Compound & System & Theory & d$_{min}$(C–Ru), adsorbate C to surface Ru [Å] & d$_{min}$(H–Ru), adsorbate H to surface Ru [Å] & Longest intra-adsorbate C-H bond length [Å] & C–C bond length in the adsorbate [Å] \\
\hline
C$_2$H$_5$ adsorbed on the (0001) surface of ruthenium precovered with 1.3 hfac per nm² & 1.59 nm² cell, hfac: hexafluoroacetylacetonate & rev-vdW-DF2 & 2.20 & 1.96 & 1.16 & 1.52 \\